Calculated properties

freestanding (001)-oriented HfO₂ thin film 6 cation layers thick, cut from the ferroelectric orthorhombic Pca2_1 phase, polarization along c, per 26 Å² cell: 4 H₂O on each side, 1 H⁺ removed from the positive side and added to the negative side; LDA on r²SCAN+rVV10 geometries (remark: not checked against measurements); E_surf (mean of both faces, relative to the crystal and free H2O at 0 K): -1.80 J/m²; relative energy (references: bulk monoclinic P21/c and free H₂O, 0 K): -443.3 meV per cation; parent-crystal ΔE vs. bulk monoclinic (P21/c): 48.6 meV per cation
6-cation-layer brookite TiO₂(001) slab in vacuum, indices based on a 9.2 × 5.4 × 5.1 Å unit cell, -2% in-plane biaxial strain, no adsorbates; r²SCAN+rVV10 (remark: not checked against measurements); E_surf (mean of both faces, relative to the equally strained crystal): 1.39 J/m²; unsigned vacuum potential jump ΔV_vac between opposite faces: 0.00 eV
a free-standing (112) film of 8 cation layers cut from tetragonal (P42/nmc) ZrO2, indexed on a 3.6 × 3.6 × 5.2 Å cell, with 1 NH3 taken up on each face per 37 Å² cell; r²SCAN+rVV10 (remark: not checked against measurements; it may have no barrier to the lower form; only metastable); E_surf (mean of both faces, relative to the crystal and free NH3 at 0 K): 1.24 J/m²; relative energy (references: bulk monoclinic P21/c and free NH₃, 0 K): 419.4 meV per cation; integral adsorption energy per NH₃, starting from the uncovered film (negative for exothermic uptake): -1.614 eV; E − E_min (E_min: lowest energy found for this film): 20 meV per cation
NbSi₂ (space group #181), (101̄1) face, outer planes as cut: Nb/NbSi/Si/Si at depths of 0.0/0.6/1.1/1.7 Å; rev-vdW-DF2 (remark: not checked against measurements); E_surf (at mid-range chemical potentials): 2.97 J/m²; E_surf (Si-poor limit): 2.89 J/m²; E_surf (Si-rich limit): 3.04 J/m²
freestanding corundum-type Ga₂O₃ (α phase, R3̄c) nanosheet with (011̄2) faces and a thickness of 4 cation layers, indices defined for lattice constants 5.0, 5.0, 13.4 Å, nothing adsorbed; r²SCAN+rVV10 (remark: not checked against measurements); E_surf (mean of both faces): 1.74 J/m²; energy relative to the bulk β (C2/m) phase: 720.1 meV per cation; energy of the crystal that it was cut from relative to the bulk β (C2/m) phase: -1.3 meV per cation; unsigned vacuum potential jump ΔV_vac between opposite faces: 0.00 eV
a free-standing (201) film of 5 cation layers cut from antipolar orthorhombic (Pbca) Hf0.5Zr0.5O2, indexed on a 10.0 × 5.2 × 5.1 Å cell, Hf and Zr in alternate planes, bare; one-shot HSE06 on r²SCAN+rVV10 orbitals and geometries (remark: not checked against measurements; it may have no barrier to the lower form; only metastable); E_surf (mean of both faces): 1.51 J/m²; energy with respect to the bulk monoclinic (P21/c) phase: 757.5 meV per cation
TiSi₂ (space group #70), (011) face, outer planes as cut: Ti2/Si2/Si2/Ti2 at depths of 0.0/1.0/2.0/3.0 Å, axes: 4.8 × 8.3 × 8.5 Å; rev-vdW-DF2 (remark: not checked against measurements); E_surf (at mid-range chemical potentials): 2.91 J/m²; E_surf (Si-poor limit): 2.86 J/m²; E_surf (Si-rich limit): 2.96 J/m²
4-cation-layer rutile (P42/mnm) GeO₂(110) slab in vacuum, 2×1 in-plane cell, uptake of 1 NH₃ per face per 36 Å²; PBEsol on r²SCAN+rVV10 geometries (remark: not checked against measurements); E_surf (mean of both faces, relative to the crystal and free NH3 at 0 K): 0.32 J/m²; energy relative to bulk rutile (P42/mnm) and isolated NH₃ at 0 K: 89.3 meV per cation; integral adsorption energy per NH₃, starting from the uncovered film (negative for exothermic uptake): -1.518 eV
(100) slab in vacuum with 6 cation layers cleaved from bulk θ-Al₂O₃ (space group C2/m), indexed on a 11.8 × 2.9 × 5.6 Å cell, 2×1 cell, with 1 × (O added as a peroxide) on each face per 33 Å² cell; LDA on r²SCAN+rVV10 geometries (remark: not checked against measurements); E_surf (mean of both faces, relative to the crystal and free O2 at 0 K): 1.19 J/m²; energy relative to bulk corundum (α phase, R3̄c) and isolated O₂ at 0 K: 328.9 meV per cation; energy of the crystal that it was cut from relative to the bulk α (corundum, R-3c) phase: 127.8 meV per cation; peroxide formation energy per added O, referenced to the clean slab and O₂ (negative = exothermic): 0.556 eV; unsigned vacuum potential jump ΔV_vac between opposite faces: 0.00 eV
freestanding ZnO thin film with (112̄0) orientation and 10 cation layers derived from the wurtzite structure (P63mc), 2 H₂O(ads) per side per cell, cell area 29 Å²; r²SCAN+rVV10 (remark: this method missed its lab check); E_surf (mean of both faces, relative to the crystal and free H2O at 0 K): -0.19 J/m²; integral adsorption energy per H₂O, starting from the uncovered film (negative for exothermic uptake): -1.397 eV
Ni₂Al₃ (space group #164), (112̄1) face, outer planes as cut: Ni/Al/Ni/Al at depths of 0.0/0.3/0.5/0.9 Å, axes: 4.0 × 4.0 × 4.9 Å; RPBE//rev-vdW-DF2 (remark: not checked against measurements); E_surf (at mid-range chemical potentials): 2.17 J/m²
freestanding MgO thin film with (100) surfaces and 9 cation layers derived from the Fm-3m rocksalt structure, clean slab; PBEsol on r²SCAN+rVV10 geometries (remark: not checked against measurements); E_surf (mean of both faces): 1.00 J/m²; energy relative to the bulk rock salt (Fm-3m) phase: 121.4 meV per cation; unsigned vacuum potential jump ΔV_vac between opposite faces: 0.00 eV
HfSi (space group #62), (101) face, outer planes as cut: Hf/Si/Si/Si at depths of 0.0/0.1/0.4/1.2 Å, axes: 6.9 × 3.8 × 5.2 Å; rev-vdW-DF2 (remark: not checked against measurements); E_surf (at mid-range chemical potentials): 1.98 J/m²; E_surf (Si-poor limit): 2.18 J/m²; E_surf (Si-rich limit): 1.79 J/m²
freestanding GaN thin film with (0001) orientation and 3 cation layers derived from the wurtzite structure (P63mc), 2×2 supercell, 3 F⁻ adsorbed on the positive surface and as many H⁺ on the negative surface per 35 Å² cell; LDA on r²SCAN+rVV10 geometries (remark: not checked against measurements); E_surf (mean of both faces, relative to the crystal and free HF at 0 K): 0.12 J/m²; E_rel (refs. bulk P63mc WZ and free HF, 0 K): 44.5 meV per cation
TiN (space group #225), (223) face, unreconstructed stepped surface with N-terminated (111) terraces, edge termination ranked second in stability by PBEsol at midpoint chemical potentials, minimum coordination number 3 (on Ti), N-deficient by 1.3 atoms per period vs. bulk and terraces; DFT (PBEsol) (remark: not checked against measurements); E_surf (chemical potentials midway between the pure elements' limits): 3.38 J/m²
Al₃Sc (space group #221), (210) face, outer planes as cut: Al2/AlSc/Al2/AlSc at depths of 0.0/0.9/1.8/2.7 Å; rev-vdW-DF2 (remark: not checked against measurements); E_surf (at mid-range chemical potentials): 1.64 J/m²; E_surf (Al-poor limit): 1.74 J/m²; E_surf (Al-rich limit): 1.55 J/m²
freestanding AlN thin film with (0001) orientation and 3 cation layers derived from the wurtzite structure (P63mc), 2×2 surface unit cell (33 Å²) with 3 each of OH⁻ and H⁺ adsorbed on the positive and negative sides, respectively; r²SCAN on r²SCAN+rVV10 geometries (remark: not checked against measurements); E_surf (mean of both faces, relative to the crystal and free H2O at 0 K): -0.18 J/m²; E_rel (refs. bulk P63mc WZ and free H₂O, 0 K): -62.0 meV per cation
IrSi (space group #62), (201) face, outer planes as cut: IrSi/IrSi/Ir/Si at depths of 0.0/1.0/1.2/1.6 Å, axes: 5.6 × 3.3 × 6.3 Å; RPBE//rev-vdW-DF2 (remark: not checked against measurements); E_surf: 2.08 J/m²